Crystal; Space group; Case; Method; Remark; Result
NiY5S4(101) surface; C2/m, no. 12; -; the study of adsorption in HSE06 (starting from r2SCAN's structures); -; "adsorption energy of H by HSE06 -1.06 eV; adsorption energy of CO by HSE06 -2.288 eV; adsorption energy of H less that of CO by HSE06 1.23 eV"
AlCd2AgTe4(102) surface; I-42m, no. 121; -; the study of adsorption in HSE06 (starting from r2SCAN+rVV10's structures); at this coverage; adsorption energy of H by HSE06 0.80 eV
Zr3Ni5; Cmcm; (001) surface; the study of adsorption in HSE06 (starting from r2SCAN's structures); -; "adsorption energy of H by HSE06 -1.00 eV; adsorption energy of OH by HSE06 -1.856 eV; adsorption energy of H less that of OH by HSE06 0.86 eV"
Cs2NiO2; I4/mmm; (110) surface; the study of adsorption in HSE06 (starting from r2SCAN's structures); -; adsorption energy of H by HSE06 -0.48 eV